DFT results

HfLi<sub>2</sub>O<sub>4</sub>Rb<sub>2</sub> in C2/m, #12 by DFT-r2SCAN → volume 13.7 Å³/atom